Simulation summary

CdMgTe₆Zn₄ (Pmm2), neutral Te vacancy (V_Te) (site 5 of 6), vs. pure elements, 24 atoms/cell by r2SCAN => formation energy 3.29 eV
Ti2CuAl3 (P3m1), neutral Al vacancy (site 2 of 3), 24-atom cell, from the pure elements by MACE-MPA-0 (machine-learned potential) => formation energy 1.57 eV
AsCuIn₂Te₂ (I-4m2), neutral As vacancy (V_As), vs. pure elements, 30 atoms/cell by r2SCAN => formation energy 2.67 eV
Hf₂Se₃TaTe₃ (P3m1), neutral Se vacancy (V_Se) (site 2 of 3), vs. pure elements, 36 atoms/cell by HSE06+D3(BJ) (remark: doubtful: it includes the strain energy of another functional's geometry) => formation energy 4.68 eV
Hf₅ScSi₄ (P4/m), neutral Hf vacancy (V_Hf) (6-fold site), vs. pure elements, 40 atoms/cell by HSE06 (remark: doubtful: it includes the strain energy of another functional's geometry) => formation energy 3.90 eV
Ga₂In₂P₃Sb (P1), neutral P vacancy (V_P) (next to 3 Ga and 1 In), vs. pure elements, 32 atoms/cell by r2SCAN => formation energy 3.26 eV
GaIr₃Si₄Y₂ (P-4m2), neutral Si vacancy (V_Si) (site 3 of 3), vs. pure elements, 30 atoms/cell by PBEsol (remark: doubtful: a label or description may not fit the structure that was computed) => formation energy 1.42 eV
SrClBr (P4/nmm), neutral Cl vacancy, 24-atom cell, from the pure elements by vdW-DF2 (remark: doubtful: it includes the strain energy of another functional's geometry) => formation energy 5.67 eV
Engel's salt (KMgH₉C₂O₁₀), neutral Li interstitial (Liᵢ), vs. pure elements, 46 atoms/cell by GAM (remark: doubtful: it includes the strain energy of another functional's geometry) => formation energy 1.58 eV
Bi₂S₂Sb₄Te₇ (P3m1), neutral Sb vacancy (V_Sb) (site 3 of 4), vs. pure elements, 45 atoms/cell by vdW-DF-cx (remark: doubtful: it includes the strain energy of another functional's geometry) => formation energy 1.68 eV
Al₂NpPd₅ (Fmmm), neutral Pd vacancy (V_Pd) (12-fold site), vs. pure elements, 32 atoms/cell by PET-OMat-S (machine-learned potential) => formation energy 1.65 eV
Ba3CaF8 (I4/mmm), neutral Ca-on-Ba antisite (site 1 of 2), 24-atom cell, from the pure elements by PBEsol+D3(BJ) (remark: doubtful: it includes the strain energy of another functional's geometry) => formation energy 0.48 eV
In4GaPSb4 (Cm), neutral In-on-Sb antisite (site 1 of 4), 30-atom cell, from the pure elements by MACE-MPA-0 (machine-learned potential) => formation energy 0.91 eV
Ba₃MoO₉Ti₂ (P-3m1), neutral O vacancy (V_O) (next to 2 Ti), vs. pure elements, 30 atoms/cell by HSE06 (remark: doubtful: it includes the strain energy of another functional's geometry) => formation energy 5.65 eV
SnHf2MoS8 (C2/m), neutral Sn-on-Hf antisite, 24-atom cell, from the pure elements by PET-MAD-S 1.6 (machine-learned potential) => formation energy 3.91 eV
In₂SSeTe, neutral Se antisite on the Te site (Se_Te) in a sheet, vs. pure elements, 35 atoms/cell by HSE06 (remark: doubtful: it includes the strain energy of another functional's geometry) => formation energy -0.66 eV
Cs₂H₂Pd (Pnnm), neutral H vacancy (V_H), vs. pure elements, 30 atoms/cell by PBEsol => formation energy 1.44 eV
Mo5Ag (C2/m), neutral Mo vacancy (site 2 of 3), 36-atom cell, Ag-rich by r2SCAN+SOC (remark: doubtful: it includes the strain energy of another functional's geometry) => formation energy 3.07 eV
InSSbSe₂, neutral Se vacancy (V_Se) (next to 3 Sb) in a sheet, vs. pure elements, 35 atoms/cell by PBEsol => formation energy 1.50 eV
InMg₂O₆V (R3), neutral vanadium vacancy (Vac_V), vs. pure elements, 40 atoms/cell by PBEsol => formation energy 15.37 eV
Bi₃In₁₃ (Amm2), neutral H interstitial (Hᵢ), 32-site supercell, μ_Bi at the Bi-rich limit by HSE06 (remark: doubtful: it includes the strain energy of another functional's geometry) => formation energy 0.80 eV
GaIn₂Sb₃ (P3m1), neutral In antisite on the Sb site (In_Sb) (site 4 of 6), vs. pure elements, 36 atoms/cell by AM05 (remark: doubtful: it includes the strain energy of another functional's geometry) => formation energy 1.30 eV
In₂Ni₆SbSn (P-6m2), neutral Ni vacancy (V_Ni) (next to 3 In, 5 Ni and 3 Sn), vs. pure elements, 30 atoms/cell by r2SCAN => formation energy 0.75 eV
Rh4ZnGe2 (P4/mmm), neutral Rh vacancy, 28-atom cell, from the pure elements by HSE06 (remark: doubtful: it includes the strain energy of another functional's geometry) => formation energy 1.79 eV
Al₉Cu₂Ni₂Pt₂ (P-3m1), neutral Ni vacancy (V_Ni), vs. pure elements, 45 atoms/cell by HSE06 (remark: doubtful: it includes the strain energy of another functional's geometry) => formation energy 2.43 eV
Ca₅Mg₄Y (P4/mmm), neutral Ca vacancy (V_Ca) (site 3 of 3), vs. pure elements, 40 atoms/cell by PBEsol => formation energy 1.46 eV
In6AlAs6Sb (R3m), neutral As-on-In antisite (site 3 of 6), 42-atom cell, from the pure elements by SevenNet-0 (machine-learned potential) => formation energy 0.66 eV
Ga2Al3N5 (R3m), neutral N interstitial, 40-atom cell, from the pure elements by PET-OMat-S+D3(BJ) (machine-learned potential) => formation energy 4.47 eV
AuBi₂Pd₃Sb₆ (R-3), neutral Bi antisite on the Au site (Bi_Au), vs. pure elements, 48 atoms/cell by SevenNet-0 (machine-learned potential) => formation energy 0.47 eV
PPt₅Sn (P4/mmm), neutral Pt vacancy (V_Pt) (12-fold site), vs. pure elements, 28 atoms/cell by r2SCAN+SOC (remark: doubtful: it includes the strain energy of another functional's geometry) => formation energy -0.04 eV
TiV2Ru (F-43m), neutral V-on-Ru antisite, 32-atom cell, from the pure elements by HSE06 (remark: doubtful: it includes the strain energy of another functional's geometry) => formation energy 1.30 eV
AlCa₂Ga (Cmcm), neutral H interstitial (Hᵢ), vs. pure elements, 32 atoms/cell by r2SCAN+D4 => formation energy -0.45 eV